First-principles data

When Zr2FeGa8 (space group P4/mmm, no. 123) is calculated with r2SCAN meta-GGA, the magnetic moment is 0.00 μB per atom.
We ran r2SCAN meta-GGA on hexagonal CoS and found that its magnetic moment is 0.00 μB per atom.
We ran r2SCAN+rVV10 on C16H12B2Mn2O6 (space group P2_1/c, no. 14) and found that its magnetic moment is 0.00 μB per atom.
We ran r2SCAN+rVV10 on C14H10Br2CuN4 (space group P2_1/c, no. 14) and found that its magnetic moment is 0.00 μB per atom.
When ZrFePt2 (space group P4/mmm, no. 123) is calculated with r2SCAN meta-GGA, the magnetic moment is 0.52 μB per atom.
We ran r2SCAN+U on Fe4OF7 (space group Cm) and found that its magnetic moment is 0.08 μB per atom.
When K4LaNp3O12 (space group C2/m, no. 12) is calculated with r2SCAN+U, the magnetic moment is 0.00 μB per atom.
When Cs2RbOsO4 (space group C2, no. 5) is calculated with r2SCAN meta-GGA, the magnetic moment is 0.12 μB per atom.
When Fe4Pd15Zn (space group P4/mmm) is calculated with r2SCAN meta-GGA, the magnetic moment is 0.90 μB per atom.
When Sc4Co2Ga5 (space group P2/m, no. 10) is calculated with r2SCAN meta-GGA, the magnetic moment is 0.10 μB per atom.
We ran r2SCAN meta-GGA on CaYCo (space group Cmcm, no. 63) and found that its magnetic moment is 0.00 μB per atom.
When BaSr3Zn3 (space group R-3m, no. 166) is calculated with r2SCAN meta-GGA, the magnetic moment is 0.06 μB per atom.
We ran r2SCAN meta-GGA on ScTi3Co4 (space group P4/mmm) and found that its magnetic moment is 0.36 μB per atom.
We ran r2SCAN meta-GGA on Zr2Ti4Zn3N3 (space group C2/c, no. 15) and found that its magnetic moment is 0.07 μB per atom.
When TiTaZn2 (space group P4mm, no. 99) is calculated with r2SCAN meta-GGA, the magnetic moment is 0.19 μB per atom.
When Tl2AgF8 (space group C2/m, no. 12) is calculated with r2SCAN meta-GGA, the magnetic moment is 0.00 μB per atom.